DFT results

elementary step Ru(CH2CHCH2)* + O* → Ru(CH2CCH2)* + OH* on Ru(0001)
functional: harmonic transition-state theory on RPBE//rev-vdW-DF2
log10(kf/s⁻¹) at 200 °C, per site at unit coverages: -9.3
log10(kf/s⁻¹) at 300 °C, per site at unit coverages: -5.5
log10(kf/s⁻¹) at 400 °C, per site at unit coverages: -2.9
log₁₀(k_−1/s⁻¹), reverse step, per site with θ = 1 for each reacting adsorbate, T = 300 °C: 4.5

elementary step HCOOH* + I* → HCOO* + HI* on Mo(110)
functional: harmonic transition-state theory on RPBE//rev-vdW-DF2
log10(kf/s⁻¹) at 200 °C, per site at unit coverages: -0.5
log10(kf/s⁻¹) at 300 °C, per site at unit coverages: 1.8
log10(kf/s⁻¹) at 400 °C, per site at unit coverages: 3.4
log₁₀(k_−1/s⁻¹), reverse step, per site with θ = 1 for each reacting adsorbate, T = 300 °C: 11.7